Calculated properties

Formula  Space group  Case  Functional  Remark  Formation energy [eV]
Ga7As5Sb2  Imm2  neutral Sb-on-As antisite (site 3 of 3), 28-atom cell, from the pure elements  MS1  doubtful: it includes the strain energy of another functional's geometry  0.55
InSbSe3  -  V_Se⁰ center (next to 3 In and 3 Sb) in a sheet, relative to the pure elements, supercell of 20 atoms  PET-OMat-S (machine-learned potential)  -  1.54
V  Pm-3n  neutral O interstitial, 32-atom cell, from the pure elements  DFT-LDA  doubtful: it includes the strain energy of another functional's geometry  -4.81
barium silver telluride BaAg8Te6  R-3  V_Ag⁰ center (7-fold site), relative to the pure elements, supercell of 30 atoms  PET-OMat-S (machine-learned potential)  -  0.40